{"formula": "CaTiGeO5", "sg": "C2/c", "xc": "DFT (r2SCAN)", "magnetization M [μB/atom]": 0.00}
{"formula": "MgRu2O6", "sg": "P42/mnm", "case": "bands: r2scan", "xc": "constrained RPA (on r²SCAN's bands without spin)", "Hubbard parameter U of the frontier d bands in the constrained random-phase approximation [eV]": 2.2, "Hund's exchange J_H of the frontier d bands from constrained RPA [eV]": 0.25, "correlation strength U/W of the frontier d bands from constrained RPA": 0.78, "energy cost of moving an electron between two ions divided by the hopping broadening of its orbitals": 0.90}